Calculated properties

Formula, Symmetry, Case, Functional, Remark, Result
BaInAlF6, P3m1, -, r²SCAN, -, mean on site force constant (Ba) 71 N/m; mean on site force constant (In) 49 N/m; mean on site force constant (Al) 380 N/m; mean on site force constant (F) 112 N/m
K4CdCl6 (potassium hexachlorocadmate), R-3c, 300 K, r2SCAN+rVV10, -, median free path (heat carriers) 7.6 nm; median speed (heat carriers) 1.9 km/s; median lifetime (heat carriers) 3.3 ps
monoclinic double perovskite Sr2HoSbO6, -, -, r²SCAN, -, highest phonon frequency 751 cm-1; mean phonon frequency 309 cm-1; Debye temperature of the mean phonon frequency 593 K; widest phonon gap 83 cm-1; zero point energy 57.5 meV/atom; isochoric specific heat at 298 K 0.361 J/(g K)
alpha-magnesium antimonide, -, -, r2SCAN with spin–orbit coupling, "The undoped crystal's own electrons and holes change the coefficient by 10 μV/K or more up to 10¹⁸ per cm³ at 600 K and up to 10¹⁹ at 900 K, and the second set's often at heavier doping and lower temperature too. Those values, of which some even have their sign reversed, hang on the gap, and on giving electrons and holes the same relaxation time. r2SCAN usually makes a gap too narrow. HSE06 gives these bands a gap of 0.48 eV", undoped Seebeck coefficient with scattering by density of states (300 K) 393 μV/K; undoped Seebeck coefficient with scattering by density of states (600 K) 170 μV/K; undoped Seebeck coefficient with scattering by density of states (900 K) 88 μV/K
ScHfB4, P6/mmm, -, PBEsol with spin–orbit coupling, -, phonon-limited resistivity at 300 K 7 μΩ cm
KNbO3, P4mm, -, r²SCAN, signs depend on the cell's orientation, second-harmonic coefficient (d33) 15.6 pm/V; second-harmonic coefficient (d31) 8.04 pm/V
ScGe (scandium monogermanide), Cmcm, -, r²SCAN, -, plasma energy (a) 2.2 eV; plasma energy (b) 3.1 eV; plasma energy (c) 5.8 eV
BaGa2As2, P21/c, at 300 K, r2SCAN+rVV10, -, cubic forces at classical thermal displacements percent of harmonic 20; four phonon percent of heat carrying phonons scattering 5; tunnelling percent of conductivity 6